First-principles data

r²SCAN gives Am2 Ge1 (space group #189) a mean Bader charge on americium atoms of 0.85 e and a mean Bader charge on germanium atoms of -1.69 e.

r²SCAN predicts that Sr2MgRhO6 (space group I4/m) has a mean Bader charge on strontium atoms of 1.64 e, a mean Bader charge on magnesium atoms of 1.76 e, a mean Bader charge on rhodium atoms of 2.01 e and a mean Bader charge on oxygen atoms of -1.17 e.

r²SCAN gives Fe4 Hf3 Nb1 (space group #123) a mean Bader charge on hafnium atoms of 1.25 e, a mean Bader charge on niobium atoms of 0.78 e and a mean Bader charge on iron atoms of -1.14 e.

r²SCAN predicts that In11 La3 Ni1 (space group #123) has a mean Bader charge on lanthanum atoms of 1.22 e, a mean Bader charge on nickel atoms of -0.50 e and a mean Bader charge on indium atoms of -0.29 e.

r²SCAN+rVV10 gives Ba8 S1 Sb5 (space group #82) a mean Bader charge on barium atoms of 1.28 e, a mean Bader charge on antimony atoms of -1.74 e and a mean Bader charge on sulfur atoms of -1.50 e.

r²SCAN gives Ca1 Cs2 O6 Te2 (space group #166) a mean Bader charge on cesium atoms of 0.87 e, a mean Bader charge on calcium atoms of 1.63 e, a mean Bader charge on tellurium atoms of 2.16 e and a mean Bader charge on oxygen atoms of -1.28 e.

r²SCAN gives VCo3 (space group Pm-3m) a mean Bader charge on vanadium atoms of 1.10 e and a mean Bader charge on cobalt atoms of -0.37 e.

r²SCAN predicts that Ta2Cr3Co (space group R-3m) has a mean Bader charge on tantalum atoms of 0.75 e, a mean Bader charge on chromium atoms of -0.18 e and a mean Bader charge on cobalt atoms of -0.95 e.

r²SCAN predicts that Co1 Nb4 Rh5 (space group #2) has a mean Bader charge on niobium atoms of 1.15 e, a mean Bader charge on cobalt atoms of -0.34 e and a mean Bader charge on rhodium atoms of -0.85 e.

r²SCAN gives Hf2MoAl (space group P4/mmm) a mean Bader charge on hafnium atoms of 1.02 e, a mean Bader charge on molybdenum atoms of -1.25 e and a mean Bader charge on aluminum atoms of -0.79 e.

r²SCAN+U gives Cs1 F6 Na1 W1 (space group #163) a mean Bader charge on cesium atoms of 0.96 e, a mean Bader charge on sodium atoms of 0.91 e, a mean Bader charge on tungsten atoms of 2.73 e and a mean Bader charge on fluorine atoms of -0.77 e.

r²SCAN+rVV10 predicts that C₄H₆AgF₆N₂Sb (space group #14) has a mean Bader charge on silver atoms of 0.78 e, a mean Bader charge on antimony atoms of 3.39 e, a mean Bader charge on carbon atoms of 0.56 e, a mean Bader charge on nitrogen atoms of -1.37 e, a mean Bader charge on hydrogen atoms of 0.12 e and a mean Bader charge on fluorine atoms of -0.73 e.